MS1 predicts that the (110) surface of YSc8 (I4/mmm) (20.7 Å film) (remark: doubtful: it includes the strain energy of another functional's geometry) has a surface formation energy of 1.20 J/m2.

hybrid DFT (HSE06) gives FrCs3CuBr3 (Amm2) a volume per atom of 51.4 A^3/atom.

hybrid DFT (HSE06) gives a phosphorus dopant on an oxygen site (site 3 of 4) in hexagonal YGaO3 (P6_3cm) (on 1 of 18 sublattice sites) a unit-cell parameter a of 6.169 angstrom, a c of 11.76 angstrom, a mean distance between the dopant and the closest atom of 2.166 angstrom and a ΔV/V (per-atom volumes) of 4.416 %.

mTASK gives the (010) surface of CoAsS (Pca21) (11.0 Å film) a calculated lowest direct band-gap energy E_dir of 0.632 eV.

hybrid DFT (HSE06) predicts that a tin dopant on a silicon site (6-fold site) in Fe3Al2Si3 (P-1) (on 1 of 12 sublattice sites) has a ΔE_sub of 1.79 eV.

DFT (r2SCAN) gives a neutral tantalum vacancy in Ta2Pd (Fmmm) (supercell size: 27 atoms) an electronic DOS in a window of about ±0.4 eV centered on the Fermi energy of 0.738 states/eV per atom.

hybrid DFT (HSE06) predicts that a neutral Ga vacancy (site 1 of 2) in InGa2AlP4 (P3m1) (32-atom cell, from the pure elements) (remark: doubtful: it includes the strain energy of another functional's geometry) has an E_f of 5.07 eV.

DFT (r2SCAN) predicts that a scandium dopant on a hafnium site (site 2 of 3) in Hf3Ta2NbC6 (P3m1) (on 1 of 9 sublattice sites) has an electronic DOS in a window of about ±0.4 eV centered on the Fermi energy of 0.237 states/eV per atom.

DFT (PBEsol) gives Mg2Au9 (C2/m) a bulk modulus B_0 of 146 GPa.

r²SCAN+SOC gives Ge substituting for Sb in Hf3Ti7Ga3Sb3 (P-62m) (1 in 6) an electronic DOS in a window of about ±0.4 eV centered on the Fermi energy of 0.672 states/eV per atom.

hybrid DFT (HSE06) gives the (11-20) facet of HfNi2As2 (P-3m1) (film 3.9 angstroms in thickness) (remark: doubtful: it includes the strain energy of another functional's geometry) a surface formation energy of 1.14 J/m2.

r²SCAN+rVV10 predicts that the (111) facet of Ca2Rh6B (Fm-3m) (film 18.7 angstroms in thickness) has a calculated VBM–CBM gap of 0.00 eV.

hybrid DFT (HSE06) predicts that the (0001) facet of Mg3BN3 (P6_3/m) (film 11.2 angstroms in thickness) has an avg. NN distance r_NN of 1.742 angstrom, a separation of the film's two opposite outermost atomic planes of 9.228 angstrom and a minimum nearest-neighbour distance of 1.495 angstrom.

r²SCAN+rVV10 gives the (010) facet of In4NP2As (Cm) (film 8.0 angstroms in thickness) an electron affinity of 4.32 eV.

DFT (LDA) gives the (100) facet of CeRh2Ge2 (I4/mmm) (film 4.1 angstroms in thickness) (remark: doubtful: it includes the strain energy of another functional's geometry) a surface formation energy of 1.69 J/m2.

r²SCAN-L gives a niobium dopant on a tin site in Ti3Sn (Pm-3m) (on 1 of 8 sublattice sites) (remark: doubtful: it includes the strain energy of another functional's geometry) a ΔE_sub of 1.03 eV.